We ran rev-vdW-DF2 on Al(CH3CH(CH2)CH3)3Cl adsorbed on Al-terminated θ-CuAl2(001) (remark: this method missed its lab check) and found that its formation energy (against Al(s), CH4(g), HCl(g) and H2(g)) is 4.78 eV.